Calculated properties

A (01-12) slab of beryllium (Be) [P6_3/mmc] (reconstructed surface, 2.26 × 10.60 Å in-plane cell, 15.8 Å slab cut between planes separated by 0.44 Å, beryllium site 0.94 Å deeper than the outermost atom) was studied in r2SCAN, where its nearest-neighbor Be-Be distance equals 2.122 Å.